Relaxed structures from a DFT study of interstitial H near the interface of SiO2 on Si0.75Ge0.25(110) strained to Si

They can include metastable forms and reference structures, such as a clean host or a free molecule. Learned potentials proposed many of the starting structures, and made any amorphous part.

A periodic cell (Ge48H13O146Si256, charge +1), relaxed in HSE06:
463
Lattice="10.8886 11.5491 0 -10.8886 11.5491 0 -0.1192 0.8476 31.2664" pbc="T T T"
Si 1.508 4.098 0.548
Si 1.511 15.647 0.546
Si -2.927 6.082 0.635
Si -9.395 11.873 0.633
Si 1.5 11.871 0.632
Si -2.959 13.717 0.629
Si 7.931 13.718 0.648
Si -2.93 17.631 0.631
Si 2.859 6.042 0.675
Si 1.463 7.905 0.657
Si -8.164 9.884 0.715
Si 2.727 9.883 0.718
Si 2.86 17.591 0.676
Si 1.463 19.453 0.658
Si -4.184 8.037 0.846
Si 6.704 8.039 0.846
Si -2.83 9.942 0.802
Si 8.06 9.942 0.806
Si -7.99 13.755 0.78
Si 2.9 13.756 0.784
Si -4.209 15.688 0.838
Si 6.681 15.689 0.846
Si -4.264 11.774 0.854
Si 6.626 11.775 0.864
Si -1.385 13.757 2.425
Si -0.004 0.308 2.509
Si -1.396 2.208 2.464
Si 0.013 4.126 2.454
Si -1.399 6.027 2.466
Si 0.001 11.854 2.508
Si 0.017 15.678 2.452
Si -1.4 17.576 2.46
Ge 0.007 7.957 2.569
Si -1.355 9.931 2.61
Ge 0.007 19.503 2.569
Si -1.354 21.478 2.615
Si 4.022 6.051 2.71
Si -6.905 9.906 2.7
Si 3.984 9.911 2.704
Si 4.021 17.595 2.713
Ge -5.503 7.995 2.798
Ge 5.387 7.999 2.799
Si -5.55 11.8 2.782
Si 5.343 11.8 2.792
Si -6.845 13.732 2.791
Si 4.048 13.733 2.795
Ge -5.491 15.676 2.811
Ge 5.402 15.677 2.821
Si -2.728 13.746 4.412
Si 1.274 4.167 4.484
Si -2.689 6.046 4.493
Si -9.664 11.82 4.541
Si 1.231 11.825 4.544
Si 8.157 13.747 4.466
Si 1.281 15.712 4.486
Si -2.693 17.602 4.485
Si 2.65 6.057 4.588
Si 1.288 7.953 4.606
Ge -8.263 9.899 4.629
Ge -2.71 9.902 4.59
Ge 2.639 9.907 4.644
Ge 8.183 9.91 4.598
Si -4.104 11.838 4.606
Si 6.783 11.843 4.619
Ge -8.29 13.752 4.638
Ge 2.609 13.752 4.647
Si 2.663 17.599 4.603
Si 1.288 19.488 4.606
Si -4.069 7.942 4.671
Si 6.821 7.952 4.672
Si -4.029 15.686 4.654
Si 6.858 15.682 4.666
Si -1.384 13.721 6.33
Si -1.395 17.639 6.449
Si -0.044 0.243 6.508
Ge -1.428 2.17 6.478
Ge -0.026 4.155 6.491
Si -1.396 6.095 6.461
Si 4.055 6.067 6.485
Si -0.029 7.985 6.548
Si -6.831 9.88 6.55
Si -5.469 11.79 6.524
Si -0.06 11.808 6.505
Si -5.457 15.717 6.52
Ge -0.041 15.687 6.487
Si 4.079 17.591 6.5
Si -0.028 19.529 6.548
Si -5.457 7.97 6.569
Si 5.431 7.978 6.569
Si -1.383 9.893 6.566
Si 4.082 9.906 6.565
Si 5.46 11.81 6.561
Ge -6.828 13.759 6.585
Ge 4.078 13.759 6.588
Si 5.47 15.697 6.557
Si -1.381 21.437 6.577
Ge -3.007 13.742 8.079
Ge -2.765 6.06 8.42
Ge -2.75 17.641 8.414
Si 1.328 4.112 8.476
Ge 2.711 6.056 8.468
Si -4.144 8 8.525
Si 1.332 8.004 8.473
Si 6.744 8.023 8.524
Si -8.155 9.874 8.498
Si -2.729 9.878 8.49
Si 2.733 9.878 8.497
Si 8.146 9.907 8.495
Si -4.172 11.72 8.473
Ge -9.55 11.816 8.468
Ge 1.344 11.833 8.464
Si 6.791 11.82 8.489
Si 8.125 13.741 8.467
Si -8.197 13.773 8.526
Si 2.713 13.773 8.536
Si 1.335 15.645 8.471
Si 6.773 15.65 8.492
Si -4.19 15.754 8.477
Ge 2.711 17.601 8.466
Si 1.332 19.547 8.473
H -1.801 13.715 9.249
Si -1.401 2.19 10.39
Si -0.012 4.085 10.406
Ge -1.344 6.064 10.396
Si 4.069 6.099 10.427
Si 0.022 8.021 10.431
Si -1.38 9.896 10.421
Ge 5.409 11.814 10.445
Si 0.06 15.697 10.447
Ge -1.349 17.623 10.406
Si 4.077 17.634 10.425
Si 0.022 19.578 10.431
Si -1.377 21.454 10.411
Si -0.036 23.372 10.436
Si -5.459 7.986 10.478
Si 5.43 7.991 10.478
Si -6.863 9.853 10.469
Si 4.033 9.866 10.467
Ge -5.505 11.816 10.456
Si 0.038 11.759 10.48
Si -6.895 13.752 10.461
Si 4.018 13.752 10.47
Ge -5.493 15.675 10.472
Ge 5.421 15.676 10.46
Si -1.181 13.738 10.696
Si 1.317 4.103 12.348
Si 8.136 13.744 12.317
Ge -2.749 6.054 12.384
Ge 2.674 6.068 12.353
Si -4.147 7.987 12.436
Si 1.309 8.025 12.408
Si 6.742 8.003 12.436
Si -8.183 9.903 12.419
Ge -2.724 9.89 12.395
Si 2.738 9.879 12.433
Ge 8.167 9.905 12.387
Si -9.546 11.806 12.354
Si -4.119 11.816 12.402
Si 1.394 11.785 12.399
Si 6.779 11.839 12.402
Si -8.216 13.737 12.395
Si -2.794 13.743 12.378
Si 2.697 13.737 12.403
Si 6.786 15.644 12.412
Si -4.111 15.666 12.413
Si 1.367 15.673 12.39
Ge -2.75 17.617 12.393
Ge 2.706 17.64 12.368
Si 1.309 19.574 12.408
Ge -1.363 2.219 14.247
Si 0.013 4.155 14.293
Si -1.353 6.066 14.306
Ge 4.102 6.072 14.331
Si -5.473 11.826 14.324
Si 5.429 11.825 14.325
Si -6.832 13.722 14.295
Si 4.071 13.721 14.308
Ge -1.348 13.767 14.276
Si -5.468 15.623 14.328
Si 5.435 15.623 14.33
Si 0.019 15.713 14.305
Si -1.351 17.62 14.312
Ge 4.121 17.623 14.346
Ge 0.02 23.332 14.345
Si -5.451 8.044 14.401
Si -0.021 7.979 14.355
Si 5.439 8.032 14.402
Si -6.856 9.919 14.387
Si -1.398 9.86 14.382
Si 4.051 9.915 14.401
Ge 0.027 11.773 14.358
Si -0.021 19.534 14.356
Si -1.399 21.415 14.376
Si 1.464 4.101 16.147
Ge -2.806 6.059 16.194
Si -4.128 11.825 16.248
Si 1.469 15.651 16.158
Ge -2.805 17.606 16.198
Si 2.732 6.037 16.266
Si -2.805 9.91 16.264
Si 8.084 9.909 16.26
Si 6.766 11.828 16.251
Si -9.527 11.852 16.329
Si 1.368 11.851 16.341
Si -8.105 13.721 16.253
Ge -2.685 13.743 16.284
Si 2.788 13.721 16.259
Ge 8.21 13.744 16.268
Si -4.143 15.641 16.254
Si 6.75 15.64 16.26
Si 2.736 17.589 16.271
Si -4.191 8.023 16.395
Ge 1.308 7.973 16.367
Si 6.7 8.019 16.396
Si -8.176 9.927 16.373
Si 2.717 9.922 16.376
Ge 1.308 19.523 16.367
Si -1.363 5.94 18.049
Si 0.199 4.199 18.066
Si 0.2 15.749 18.074
Si -1.363 17.489 18.053
Si -1.209 2.331 18.175
Si 4.045 5.985 18.201
Si -1.472 9.978 18.173
Si -5.432 11.796 18.204
Si 5.46 11.796 18.206
Si -6.765 13.73 18.199
Si 4.126 13.73 18.205
Si -1.207 13.88 18.185
Si -5.437 15.655 18.221
Si 5.455 15.655 18.226
Si 4.046 17.534 18.207
Si -1.473 21.527 18.169
Si -0.227 7.978 18.253
Si -0.023 11.815 18.261
Si -0.227 19.527 18.252
Si -0.025 23.366 18.254
Si -5.601 7.947 18.37
Si 5.288 7.946 18.371
Si -6.885 9.978 18.375
Si 4.006 9.978 18.378
O -2.281 5.498 19.347
O -2.282 17.048 19.35
H -7.69 13.721 19.369
H 3.202 13.72 19.376
O -2.239 14.303 19.394
O 8.646 14.302 19.384
O 1.056 4.344 19.479
O -4.449 11.732 19.52
O 6.439 11.732 19.525
O 1.055 15.893 19.488
O 3.119 5.97 19.556
O -2.353 10.125 19.559
O 8.537 10.126 19.556
O -10.024 11.593 19.617
O 0.865 11.591 19.624
O -4.488 15.646 19.572
O 6.401 15.648 19.579
O 3.121 17.518 19.561
O -7.757 10.29 19.748
O -4.794 7.685 19.799
O 6.093 7.682 19.8
O 3.134 10.289 19.75
Si -2.913 4.125 19.931
Si -2.916 15.676 19.933
Si 1.923 5.337 20.426
Si 1.923 16.889 20.432
Si 0.292 7.929 20.53
Si -3.461 10.872 20.461
Si 7.43 10.871 20.461
Si 0.291 19.48 20.53
Si -9.109 10.661 20.576
Si 1.782 10.658 20.58
O 1.03 6.555 20.993
O 1.094 9.259 20.986
O 1.031 18.108 20.995
O 1.09 20.812 20.983
H -1.023 7.963 21.192
H -1.025 19.512 21.191
Si -4.773 8.2 21.327
Si 6.116 8.2 21.328
O -4.236 9.724 21.291
O 6.657 9.722 21.291
O -2.611 4.133 21.489
O -2.812 11.908 21.511
O 8.081 11.906 21.512
O -2.625 15.687 21.492
O 2.508 4.515 21.671
O 2.505 16.069 21.679
O -8.927 11.473 21.947
O -6.249 8.226 22.003
O 4.64 8.23 22.004
O 1.966 11.469 21.951
O -3.888 7.229 22.292
O -3.891 18.777 22.294
O -7.802 13.657 22.584
O 3.087 13.658 22.582
O -5.936 15.523 22.577
O 4.953 15.524 22.577
Si -7.53 15.24 22.739
Si 3.359 15.24 22.742
Si -2.163 4.604 22.945
Si -2.168 16.154 22.947
O -1.702 6.162 23.013
Si -3.187 12.384 23.01
Si 7.703 12.385 23.009
O -4.275 13.566 23.022
O 6.614 13.566 23.017
O -1.704 17.711 23.014
Si -8.809 12.534 23.157
Si 2.082 12.535 23.157
O -0.931 15.264 23.449
O -0.928 3.717 23.455
Si -2.78 7.279 23.491
Si -2.781 18.83 23.49
O 0.705 1.691 23.637
Si -6.432 8.346 23.609
Si 4.456 8.349 23.609
O 0.705 13.241 23.633
Si -4.805 14.967 23.607
Si 6.086 14.967 23.604
O -2.46 8.87 23.665
O -2.461 20.42 23.664
O -3.523 4.386 23.815
O -3.868 11.16 23.777
O 7.021 11.162 23.777
O -1.852 12.818 23.778
O 9.036 12.821 23.779
O -3.525 15.934 23.821
O -7.66 9.302 23.978
O 3.228 9.305 23.978
Si -0.679 2.291 24.181
O 4.109 6.882 24.216
O -5.051 8.916 24.246
O 5.837 8.918 24.247
Si -0.679 13.84 24.177
O 4.11 18.428 24.217
O 2.94 4.061 24.267
O 2.942 15.605 24.271
Si -3.65 9.714 24.411
Si 7.238 9.716 24.411
O -8.206 11.787 24.463
O 2.684 11.791 24.465
H 0.395 9.206 24.82
O 0.804 10.07 24.829
H 0.397 20.749 24.822
O 0.804 21.614 24.829
Si -8.49 10.274 24.97
Si 2.399 10.278 24.971
O -5.548 14.828 25.048
O 5.346 14.827 25.047
O -3.05 6.854 25.051
O -3.049 18.406 25.051
Si -6.993 15.359 25.557
Si 3.902 15.357 25.56
Si 3.608 6.709 25.749
O -0.77 2.541 25.787
O -0.767 14.092 25.783
Si 3.611 18.256 25.751
O 2.006 6.965 25.863
O 2.009 18.512 25.867
O -3.29 9.938 25.968
O 7.6 9.939 25.968
O -0.593 7.154 26.138
O -0.591 18.707 26.137
O -1.82 4.886 26.339
O 4.006 5.244 26.304
Si -2.074 6.48 26.29
O -1.814 16.44 26.337
O 4.01 16.792 26.306
Si -2.071 18.033 26.288
O -8.007 10.029 26.502
O 2.881 10.032 26.502
H -4.222 12.269 26.478
H 6.668 12.269 26.48
O -7.633 14.249 26.522
O 3.265 14.248 26.527
O -6.513 7.849 26.584
O 4.372 7.85 26.585
Si 0.81 7.045 26.942
Si 0.811 18.594 26.943
Si -1.421 3.448 26.957
Si -4.114 10.904 26.99
Si 6.775 10.903 26.99
Si -1.42 14.999 26.952
O -5.568 10.276 27.198
O 5.321 10.275 27.195
Si -6.806 9.278 27.282
Si 4.081 9.279 27.282
O -2.75 7.039 27.642
O -2.753 14.364 27.629
O 8.14 14.361 27.643
O -2.749 18.591 27.64
O -9.503 12.865 27.813
O 1.39 12.865 27.815
O 0.89 5.781 27.915
O 1.007 8.322 27.895
Si -8.233 13.845 27.95
O 0.885 17.329 27.916
O 1.008 19.87 27.898
Si 2.66 13.845 27.954
O -0.4 3.604 28.204
O -0.402 15.15 28.203
O -3.393 10.905 28.435
O 7.494 10.901 28.437
O -1.007 12.042 28.57
O 9.879 12.041 28.571
O 2.181 3.642 28.719
O -1.199 9.446 28.73
O 2.18 15.192 28.72
O -1.2 20.993 28.732
Si 0.801 4.473 28.828
O -7.025 8.888 28.843
O 3.863 8.892 28.843
O -7.136 13.058 28.844
Si 0.798 16.02 28.828
O -3.501 4.962 28.947
O 3.756 13.061 28.851
O -3.508 16.513 28.938
Si -3.46 6.559 29.002
Si -10.338 12.132 28.978
Si 0.554 12.132 28.979
Si -3.43 14.917 28.992
Si 7.466 14.916 29.007
Si -3.462 18.109 28.997
O -4.965 7.15 29.093
Si 0.363 9.196 29.069
O 1.121 10.624 29.149
Si -1.949 10.831 29.098
Si 8.938 10.829 29.1
O -4.95 14.405 29.09
O 5.946 14.403 29.103
O -4.966 18.703 29.09
Si 0.362 20.745 29.07
O 1.12 22.174 29.149
Si -6.122 7.994 29.85
Si 4.765 7.996 29.849
Si -6.084 13.631 29.922
Si 4.808 13.632 29.93
O -2.575 6.992 30.302
O -2.579 14.475 30.311
O 8.316 14.478 30.329
O -2.577 18.539 30.299
O 0.557 4.861 30.38
O -10.218 12.882 30.41
O 0.673 12.882 30.411
O 0.555 16.406 30.381
O 0.487 8.525 30.531
O 0.486 20.073 30.532
O 3.779 6.992 30.655
O -2.048 10.92 30.703
O 8.84 10.919 30.704
O 3.781 18.541 30.658
O -5.375 12.472 30.794
O 5.513 12.472 30.805
O -5.38 9.001 30.87
O 5.507 9 30.871
H 3.564 10.75 30.855
H -7.33 10.753 30.851
O -6.893 14.608 30.925
O 3.998 14.612 30.93
H -5.311 16.579 30.997
H 5.581 16.58 31.003

A periodic cell (Ge48H13O146Si256, net moment 1 μB), relaxed in HSE06:
463
Lattice="10.8886 11.5491 0 -10.8886 11.5491 0 -0.1192 0.8476 31.2664" pbc="T T T"
Si 1.505 15.648 0.55
Si 1.503 4.1 0.551
Si -2.934 6.083 0.638
Si -9.401 11.873 0.636
Si 1.496 11.872 0.636
Si -2.961 13.718 0.618
Si 7.924 13.719 0.65
Si -2.94 17.625 0.634
Si 2.854 6.044 0.677
Si 1.457 7.907 0.66
Si -8.169 9.884 0.718
Si 2.724 9.883 0.722
Si 2.855 17.59 0.68
Si 1.458 19.453 0.661
Si -4.189 8.039 0.848
Si 6.699 8.036 0.85
Si -2.837 9.946 0.803
Si 8.054 9.939 0.81
Si -4.271 11.778 0.85
Si -7.995 13.755 0.78
Si 2.896 13.756 0.788
Si -4.22 15.684 0.835
Si 6.675 15.69 0.849
Si 6.621 11.774 0.865
Si -1.395 13.758 2.41
Si -0.011 0.307 2.509
Si -1.402 2.208 2.464
Si 0.005 4.128 2.454
Si -1.406 6.03 2.467
Si -0.005 11.859 2.506
Si 0.011 15.676 2.451
Si -1.41 17.57 2.461
Ge -0.006 7.965 2.566
Si -1.365 9.938 2.611
Ge -0.005 19.497 2.567
Si -1.361 21.477 2.618
Si 4.017 6.051 2.71
Si -6.909 9.908 2.701
Si 3.979 9.911 2.709
Si 4.016 17.596 2.716
Ge -5.507 7.996 2.8
Ge 5.382 7.998 2.803
Si -5.551 11.8 2.781
Si 5.339 11.8 2.794
Si -6.851 13.732 2.792
Si 4.043 13.733 2.798
Ge -5.494 15.676 2.813
Ge 5.398 15.677 2.824
Si -2.722 13.746 4.409
Si 1.269 4.167 4.482
Si -2.695 6.049 4.496
Si -9.669 11.819 4.539
Si 1.221 11.828 4.547
Si 8.153 13.747 4.469
Si 1.272 15.711 4.49
Si -2.699 17.596 4.489
Si 2.631 6.067 4.579
Si 1.274 7.96 4.601
Ge -8.28 9.89 4.621
Ge -2.716 9.909 4.594
Ge 2.631 9.91 4.646
Ge 8.178 9.907 4.603
Si -4.109 11.845 4.609
Si 6.779 11.842 4.622
Ge -8.296 13.752 4.642
Ge 2.602 13.753 4.65
Si 2.656 17.596 4.605
Si 1.275 19.481 4.602
Si -4.073 7.947 4.674
Si 6.817 7.948 4.676
Si -4.033 15.68 4.657
Si 6.854 15.684 4.669
Si -1.402 13.72 6.332
Si -0.046 0.241 6.509
Ge -1.428 2.17 6.479
Ge -0.028 4.157 6.492
Si -1.398 6.098 6.463
Si 4.036 6.071 6.469
Si -0.034 7.991 6.549
Si -6.848 9.878 6.536
Si -5.48 11.779 6.519
Si -0.065 11.818 6.51
Si -5.473 15.729 6.511
Ge -0.047 15.676 6.493
Si -1.399 17.632 6.455
Si 4.075 17.592 6.503
Si -0.033 19.522 6.549
Si -5.465 7.974 6.57
Si 5.423 7.975 6.569
Si -1.386 9.9 6.571
Si 4.078 9.905 6.568
Si 5.455 11.81 6.563
Ge -6.823 13.759 6.58
Ge 4.072 13.759 6.592
Si 5.465 15.697 6.559
Si -1.382 21.434 6.58
Ge -3.053 13.743 8.003
Ge -2.769 6.065 8.421
Si -4.178 11.733 8.443
Si -4.201 15.739 8.442
Ge -2.759 17.624 8.417
Si 1.331 4.111 8.475
Ge 2.711 6.058 8.465
Si -4.143 8.009 8.522
Si 1.332 8.005 8.474
Si 6.744 8.014 8.521
Si -8.155 9.871 8.496
Si -2.735 9.894 8.494
Si 2.731 9.882 8.501
Si 8.143 9.901 8.495
Ge -9.547 11.816 8.466
Ge 1.335 11.831 8.473
Si 6.791 11.818 8.489
Si 8.123 13.741 8.467
Si -8.194 13.772 8.522
Si 2.705 13.772 8.538
Si 1.326 15.645 8.48
Si 6.772 15.652 8.493
Ge 2.708 17.596 8.471
Si 1.332 19.545 8.475
H -1.969 13.721 9.38
Si -1.399 2.188 10.388
Si -0.011 4.086 10.404
Ge -1.341 6.067 10.394
Si 4.078 6.089 10.421
Si 0.021 8.027 10.432
Si -1.374 9.907 10.419
Ge -5.485 11.82 10.445
Ge 5.408 11.813 10.445
Ge -1.342 17.607 10.401
Si 4.078 17.638 10.428
Si 0.02 19.568 10.431
Si -1.375 21.448 10.409
Si -0.035 23.369 10.433
Si -5.457 7.989 10.476
Si 5.432 7.987 10.476
Si -6.854 9.862 10.464
Si 4.035 9.861 10.47
Si 0.044 11.768 10.498
Si -6.884 13.751 10.455
Si 4.016 13.751 10.471
Ge -5.474 15.668 10.457
Si 0.064 15.681 10.463
Ge 5.419 15.676 10.46
Si -1.158 13.732 10.729
Si 1.323 4.101 12.344
Ge 2.681 6.066 12.347
Si -9.54 11.805 12.349
Si 8.137 13.743 12.316
Ge -2.747 6.056 12.382
Si -4.141 7.994 12.433
Si 1.316 8.024 12.406
Si 6.749 7.994 12.433
Si -8.176 9.902 12.414
Ge -2.719 9.898 12.392
Si 2.749 9.877 12.444
Ge 8.168 9.9 12.385
Si -4.105 11.832 12.4
Si 1.403 11.777 12.401
Si 6.782 11.836 12.401
Si -8.208 13.736 12.387
Si -2.752 13.741 12.412
Si 2.697 13.736 12.405
Si -4.096 15.647 12.405
Si 6.789 15.645 12.411
Si 1.372 15.675 12.391
Ge -2.745 17.607 12.388
Ge 2.715 17.637 12.377
Si 1.316 19.573 12.405
Ge -1.358 2.218 14.243
Si 0.018 4.155 14.289
Si -1.348 6.067 14.303
Ge 4.111 6.066 14.326
Si -5.462 11.827 14.319
Si 5.434 11.823 14.326
Si -6.825 13.72 14.29
Si 4.076 13.72 14.306
Ge -1.349 13.766 14.317
Si -5.457 15.618 14.317
Si 5.439 15.623 14.33
Si 0.025 15.707 14.309
Si -1.344 17.615 14.31
Ge 0.025 23.33 14.34
Si -5.44 8.047 14.403
Si -0.016 7.98 14.353
Si 5.451 8.025 14.403
Si -6.848 9.922 14.385
Si -1.391 9.863 14.381
Si 4.064 9.907 14.406
Ge 0.034 11.776 14.362
Ge 4.133 17.628 14.35
Si -0.016 19.531 14.351
Si -1.394 21.412 14.372
Si 1.469 4.1 16.143
Ge -2.799 6.06 16.193
Si -8.101 13.719 16.246
Si -4.137 15.638 16.249
Si 1.476 15.651 16.16
Ge -2.795 17.6 16.199
Si 2.74 6.035 16.263
Si -2.795 9.913 16.266
Si 8.09 9.906 16.258
Si -4.124 11.824 16.252
Si 1.376 11.847 16.344
Si 6.773 11.825 16.25
Si -9.523 11.851 16.324
Ge -2.681 13.741 16.323
Si 2.794 13.719 16.258
Ge 8.216 13.743 16.266
Si 6.758 15.64 16.258
Si 2.743 17.589 16.272
Si -4.181 8.027 16.396
Ge 1.315 7.972 16.364
Si 6.711 8.013 16.396
Si -8.17 9.926 16.369
Si 2.726 9.92 16.379
Ge 1.314 19.522 16.362
Si -1.356 5.941 18.049
Si 0.205 4.199 18.062
Si 0.208 15.746 18.077
Si -1.354 17.484 18.054
Si -1.203 2.331 18.171
Si 4.052 5.983 18.198
Si -1.465 9.981 18.175
Si -5.431 11.793 18.203
Si 5.466 11.795 18.204
Si -6.763 13.728 18.192
Si 4.134 13.729 18.203
Si -1.201 13.878 18.212
Si -5.431 15.652 18.21
Si 5.463 15.654 18.223
Si 4.053 17.533 18.206
Si -0.221 19.526 18.248
Si -1.467 21.526 18.167
Si -0.019 23.366 18.249
Si -0.22 7.979 18.251
Si -0.012 11.815 18.266
Si -5.596 7.948 18.367
Si 5.298 7.943 18.369
Si -6.884 9.976 18.374
Si 4.015 9.974 18.379
O -2.272 5.498 19.35
H -7.685 13.723 19.365
H 3.214 13.719 19.377
O 8.655 14.302 19.387
O -2.269 17.048 19.358
O 1.062 4.341 19.478
O -4.451 11.731 19.524
O 6.443 11.732 19.527
O -2.199 14.306 19.451
O 1.063 15.896 19.492
O 3.126 5.971 19.555
O -2.349 10.127 19.563
O 8.543 10.125 19.557
O -10.02 11.597 19.615
O 0.875 11.586 19.631
O -4.473 15.632 19.555
O 6.408 15.647 19.578
O 3.134 17.517 19.567
O -7.757 10.283 19.75
O -4.791 7.686 19.8
O 6.099 7.678 19.803
O 3.146 10.284 19.756
Si -2.906 4.125 19.929
Si -2.909 15.679 19.942
Si 1.93 5.336 20.422
Si 1.931 16.892 20.432
Si 0.301 7.926 20.528
Si -3.46 10.871 20.461
Si 7.436 10.869 20.459
Si 0.294 19.481 20.526
Si -9.109 10.662 20.573
Si 1.793 10.652 20.582
O 1.037 6.551 20.994
O 1.105 9.253 20.991
O 1.042 18.115 20.997
O 1.083 20.818 20.987
H -1.013 7.961 21.194
H -1.022 19.504 21.19
Si -4.772 8.2 21.326
Si 6.121 8.199 21.328
O -4.232 9.723 21.296
O 6.664 9.721 21.293
O -2.609 4.132 21.49
O -2.814 11.907 21.516
O 8.085 11.904 21.514
O -2.669 15.717 21.51
O 2.516 4.514 21.668
O 2.507 16.073 21.684
O -8.925 11.476 21.945
O -6.248 8.227 22.004
O 4.646 8.231 22.006
O 1.975 11.464 21.955
O -3.891 7.227 22.294
O -3.886 18.778 22.299
O -7.796 13.658 22.588
O 3.088 13.659 22.583
O -5.929 15.525 22.586
O 4.954 15.523 22.579
Si -7.525 15.242 22.74
Si 3.36 15.241 22.743
Si -2.161 4.604 22.944
O -1.702 6.163 23.016
Si -3.187 12.382 23.014
Si 7.706 12.385 23.008
O -4.272 13.566 23.033
O 6.616 13.566 23.018
Si -2.177 16.157 22.959
O -1.703 17.711 23.034
Si -8.806 12.535 23.156
Si 2.083 12.534 23.157
O -0.938 15.256 23.434
O -0.925 3.718 23.456
Si -2.783 7.278 23.491
Si -2.781 18.834 23.497
O 0.708 1.694 23.639
Si -6.434 8.345 23.608
Si 4.46 8.351 23.61
O 0.705 13.24 23.63
Si -4.803 14.966 23.62
Si 6.088 14.966 23.605
O -2.462 8.869 23.667
O -2.457 20.424 23.668
O -3.521 4.384 23.816
O -3.872 11.159 23.78
O 7.023 11.165 23.78
O -1.851 12.809 23.784
O 9.039 12.821 23.779
O -3.522 15.929 23.851
O -7.663 9.3 23.977
O 3.233 9.309 23.979
Si -0.678 2.292 24.182
O 4.109 6.884 24.217
O -5.054 8.915 24.249
Si -0.681 13.838 24.174
O 4.107 18.427 24.217
O 2.938 4.066 24.265
O 5.84 8.92 24.25
O 2.944 15.605 24.273
Si -3.653 9.712 24.413
Si 7.24 9.718 24.414
O -8.205 11.785 24.462
O 2.684 11.794 24.468
H 0.399 9.204 24.811
O 0.805 10.07 24.822
H 0.39 20.754 24.833
O 0.803 21.617 24.828
Si -8.491 10.274 24.969
Si 2.399 10.28 24.97
O 5.348 14.827 25.048
O -3.054 6.854 25.051
O -5.555 14.823 25.055
O -3.055 18.415 25.058
Si -7 15.359 25.559
Si 3.903 15.355 25.561
Si 3.604 6.71 25.749
O -0.772 2.542 25.788
O -0.767 14.1 25.777
Si 3.608 18.254 25.751
O 2.002 6.967 25.86
O 2.006 18.508 25.866
O -3.292 9.935 25.969
O 7.602 9.941 25.97
O -0.598 7.154 26.136
O -0.594 18.716 26.136
O -1.824 4.887 26.339
O 4 5.245 26.305
Si -2.079 6.48 26.291
O -1.811 16.447 26.336
O 4.011 16.791 26.306
Si -2.074 18.04 26.292
O -8.008 10.029 26.5
O 2.877 10.033 26.502
H -4.226 12.266 26.475
H 6.673 12.271 26.488
O 3.267 14.245 26.527
O -7.648 14.251 26.519
O -6.517 7.849 26.583
O 4.367 7.852 26.585
Si 0.806 7.045 26.94
Si -1.423 15.003 26.949
Si 0.807 18.595 26.943
Si -1.426 3.448 26.958
Si -4.115 10.902 26.99
Si 6.775 10.903 26.994
O -5.569 10.273 27.197
O 5.318 10.278 27.186
Si -6.809 9.277 27.283
Si 4.078 9.282 27.282
O -2.755 7.04 27.643
O -2.761 14.369 27.616
O 8.134 14.361 27.642
O -2.749 18.597 27.644
O -9.516 12.867 27.811
O 1.386 12.867 27.811
O 0.886 5.78 27.91
O 1.003 8.322 27.894
Si -8.244 13.844 27.949
O 0.874 17.33 27.915
O 1.009 19.872 27.895
Si 2.657 13.846 27.953
O -0.407 3.606 28.206
O -0.408 15.15 28.202
O -3.395 10.907 28.434
O 7.488 10.892 28.442
O -1.009 12.044 28.57
O 9.871 12.037 28.572
O 2.174 3.643 28.717
O -1.202 9.448 28.727
O 2.176 15.196 28.711
O -1.201 20.991 28.731
Si 0.795 4.475 28.83
O -7.029 8.887 28.842
O 3.861 8.898 28.842
O -7.146 13.056 28.838
Si 0.793 16.021 28.828
O -3.51 4.962 28.939
O 3.75 13.061 28.851
O -3.523 16.515 28.92
Si -3.466 6.558 29.003
Si -10.346 12.132 28.98
Si 0.552 12.134 28.978
Si -3.445 14.919 28.979
Si 7.459 14.916 29.007
Si -3.47 18.11 28.997
O -4.971 7.151 29.09
Si 0.36 9.198 29.068
O 1.12 10.626 29.141
Si -1.952 10.833 29.1
Si 8.934 10.823 29.105
O -4.965 14.406 29.072
O 5.939 14.402 29.099
O -4.973 18.707 29.086
Si 0.361 20.745 29.07
O 1.116 22.175 29.144
Si -6.127 7.994 29.852
Si 4.759 7.998 29.85
Si -6.093 13.632 29.916
Si 4.802 13.633 29.932
O -2.581 6.989 30.302
O -2.594 14.475 30.294
O 8.308 14.48 30.328
O -2.585 18.532 30.3
O 0.552 4.865 30.379
O -10.224 12.882 30.41
O 0.675 12.883 30.409
O 0.554 16.406 30.379
O 0.485 8.527 30.529
O 0.487 20.072 30.529
O 3.769 6.995 30.65
O -2.051 10.919 30.703
O 8.837 10.912 30.708
O 3.776 18.542 30.658
H -7.341 10.753 30.848
O -5.377 12.475 30.783
O 5.508 12.473 30.803
O -5.382 9.002 30.867
O 5.503 9.001 30.872
H 3.558 10.748 30.858
O -6.902 14.607 30.918
O 3.991 14.614 30.927
H -5.317 16.578 30.988
H 5.577 16.58 31.004
